| compound | symmetry | theory | calculated least direct gap [eV] | calculated band gap with spin-orbit coupling [eV] |
|---|---|---|---|---|
| GaAsO4 | I-4 | HSE06 | 6.03 | 5.69 |